Simulation summary

Cd1 Hg1 S3 Zn1 in No. 44 | PBE0@PBE | calculated E_gap 2.42 eV
ordered AlP0.5As0.5 in No. 156, (11-20)-oriented surface, film thickness 9.9 Å | PBE | EA 3.89 eV